Calculations on La3Ni2Ge2 (100) [Immm] (8.5 Å film) with HSE06 (remark: doubtful: it includes the strain energy of another functional's geometry) yield an E_surf of 1.14 J/m^2.
With HSE06, we obtain for Sc2Ir6B (111) [Fm-3m] (13.8 Å film) (remark: doubtful: it includes the strain energy of another functional's geometry) an E_surf of 2.74 J/m^2.
Calculations on Nb3B4 (100) [Immm] (4.7 Å film) with HSE06 (remark: doubtful: it includes the strain energy of another functional's geometry) yield an E_surf of 3.54 J/m^2.
With LDA, we obtain for In3Al2NP4 (010) [Cm] (3.9 Å film) (remark: doubtful: it includes the strain energy of another functional's geometry) an E_surf of 0.74 J/m^2.
Calculations on Zr4Zn2S (100) [C2/m] (13.3 Å film) with vdW-DF3-opt2 (remark: doubtful: it includes the strain energy of another functional's geometry) yield an E_surf of 2.00 J/m^2.
With r²SCAN+rVV10, we obtain for CaNi2In2 (001) [C2/m] (9.7 Å film) an E_surf of 1.32 J/m^2.
With HISS, we obtain for the (10-10) surface of IrAl2 [P-62m] (18.4 Å film) (remark: doubtful: it includes the strain energy of another functional's geometry) an E_surf of 2.17 J/m^2.
Calculations on IrGa2 (10-10) [P-62m] (12.3 Å film) with LDA (remark: doubtful: it includes the strain energy of another functional's geometry) yield an E_surf of 1.69 J/m^2.
Calculations on the (10-10) surface of Ca2RhAl3 [P63/mmc] (14.4 Å film) with PET-OMat-S (machine-learned potential) yield an E_surf of 0.75 J/m^2.
With SevenNet-l3i5 (machine-learned potential), we obtain for YVGe (100) [P4/nmm] (9.6 Å film) an E_surf of 1.40 J/m^2.
With r²SCAN, we obtain for Pt5PdGe2Si (010) [Amm2] (11.4 Å film) an E_surf of 1.35 J/m^2.
Calculations on the (110) surface of Sc5Ru4Au [P4/mmm] (4.5 Å film) with r²SCAN+SOC (remark: doubtful: it includes the strain energy of another functional's geometry) yield an E_surf of 1.81 J/m^2.
Calculations on LaRh4Sn6 (001) [I-42m] (14.4 Å film) with BLYP (remark: doubtful: it includes the strain energy of another functional's geometry) yield an E_surf of 0.49 J/m^2.
With GGA-PBEsol, we obtain for RaSr2S3 (11-20) [P-3m1] (8.7 Å film) an E_surf of 0.74 J/m^2.
With r²SCAN, we obtain for Hf5NbFe4 (101) [P4/mmm] (12.2 Å film) (remark: doubtful: it includes the strain energy of another functional's geometry) an E_surf of 2.88 J/m^2.
Calculations on FeCo3Ga2 (101) [P4/mmm] (10.8 Å film) with PET-OMat-S (machine-learned potential) yield an E_surf of 2.23 J/m^2.